We ran r2SCAN on Co2Ce3Ge2 in Immm and found that its net spin moment is 0.19 Bohr magnetons per atom.